First-principles data

crystal  symmetry  case  experiment  functional  remark  calculated band gap [eV]
BaWAs3  C2/m  at 3 GPa  -  HSE06  -  0.00
orthorhombic AgCuZn$_{2}$  Pmmn  -  -  r2SCAN  -  0.00
orthorhombic SrHfO$_{3}$  Cmcm  -  SrHfO3 (cubic perovskite, Pm-3m): band gap 6.1 eV  HSE06  -  4.65
rhombohedral La$_{2}$CoNiO$_{6}$  R$\bar{3}$  shear strain of +3.6% between the [11$\bar{2}$0] and [1$\bar{1}$00] directions  -  HISS  doubtful: the k-points may have missed a band edge, or a crossing of bands  2.37